Calculated properties

Within r2SCAN, monoclinic Al₆WMoTi₄ (C2/m) is found to have an average of the 12 shortest interatomic distances from the Mo site of 2.794 Å.

Within r2SCAN, monoclinic InMo (P2₁/m) is found to have an average of the 12 shortest interatomic distances from the Mo site of 2.986 Å.

Within PBEsol, monoclinic PtMoGe (P2₁/m) is found to have an average of the 12 shortest interatomic distances from the Mo site of 2.776 Å.